## CuRh3Mg4 (R-3m)
PET-OMat-S (machine-learned potential) results
compression modulus: 104 GPa

## Nb3TiC2Sn2 (P3m1)
PET-OMAD-S (machine-learned potential) results
compression modulus: 149 GPa

## Al3Ga2As4Sb (R3m)
PET-OMat-S (machine-learned potential) results
compression modulus: 59 GPa

## rock-salt AgBr (Fm-3m)
PBEsol results
compression modulus: 52 GPa
experimental value: bulk modulus = 40.6 GPa (rock salt, single crystal, from stiffness constants)